Calculated properties

When a bilayer of WSSe (Se-W-S from the bottom) on MoSSe (S-Mo-Se from the bottom) in AbA BaB stacking (sites lettered from the bottom, anions in capitals, strained to a common lattice) is calculated with r²SCAN+rVV10 (remark: not checked against measurements), the interlayer separation measured between the facing planes of atoms is 3.292 Å, the potential step (top vacuum minus bottom vacuum) is 56.4 mV, the interlayer shear mode frequency in the rigid-layer approximation is 17.6 1/cm, the interlayer breathing mode frequency in the rigid-layer approximation is 29.9 1/cm and the transferred electron density Δn (bottom layer → top layer) is -0.93 ×10¹² cm⁻².

When the deposition of MoSi2(s) from MoCl5(g) and 13/2 SiH2I2(g), releasing 5/4 SiCl4(g), 13/4 SiI4(g) and 13/2 H2(g) is calculated with ωB97M(2) with measured sublimation enthalpies and rev-vdW-DF2's formation energy of the solid (remark: the same calculation in ωB97M-V missed its lab check), the heat of reaction at 298 K (ΔH) is -6.30 eV.

When a substitutional zinc atom in Rh in Fm-3m, cubic is calculated with LAK + defect scattering theory, the Δρ0/c in the dilute limit is 3.03 μΩ cm per at.%.

We ran CCSD(T)//ωB97X-D3(BJ) on gaseous PH(iPr) (name: hydrido(isopropyl)phosphorus) (remark: not checked against measurements) and found that its ionization energy without geometry relaxation is 8.61 eV, its adiabatic ionization potential with rearrangement of the cation is 7.82 eV, its vertical electron affinity (VEA) is 0.97 eV, its adiabatic EA is 1.06 eV and its negative-ion vertical detachment energy is 1.06 eV.